* rhombohedral ordered Si₀.₅Ge₀.₂₅Sn₀.₂₅ in R3m, No. 160, (11-20) surface plane, 6.1 Å film, hydrogen-capped: PBEsol electron affinity 3.29 eV
* Al5GaN6 in P31m, (10-10) surface, 4.7 Å film: PBEsol electron affinity 3.50 eV
* rhombohedral CdBe₄S₃Se₂ in R3m, No. 160, (11-20) surface plane, 3.6 Å film: HSE06 electron affinity 2.85 eV
* anatase HfO₂, (110) surface plane, 5.7 Å film: HSE06@PBE electron affinity 2.58 eV; vs expt.: HfO2 (phase not stated): electron affinity 2.5 eV
* InGa3P4 in Cm, (010) surface, 5.9 Å film: PBE+D3(BJ) electron affinity 4.86 eV
* monoclinic ordered Mg₀.₂₅Cd₀.₅Hg₀.₂₅Se in Cm, No. 8, (010) surface plane, 4.3 Å film: HSE06@PBE electron affinity 3.63 eV
* Ge2Si in C2/m, (100) surface, 11.9 Å film, hydrogen-capped: PBEsol electron affinity 3.48 eV
* orthorhombic ordered W₀.₅Mo₀.₅Se₂ in Pmmn, No. 59, two-dimensional structure, 1 layer: PBE+D3(BJ) electron affinity 3.66 eV
* trigonal TiO₂ in P3₂21, No. 154, (10-11) surface plane, 3.9 Å film: PBE electron affinity 4.73 eV; vs expt.: TiO2 (phase not stated): electron affinity 4.1 eV (from conduction band minimum versus vacuum)
* Mg6SeTe5 in P-3m1, (10-10) surface, 10.7 Å film: revPBE electron affinity 4.45 eV
* WSTe, sheet: HSE06@PBE (remark: doubtful) electron affinity 4.13 eV
* zinc-blende InP, (110) surface plane, 8.4 Å film: HSE06@PBE electron affinity 3.84 eV; vs expt.: electron affinity 4.38 eV (single crystal, (110) face, photoelectric threshold minus gap)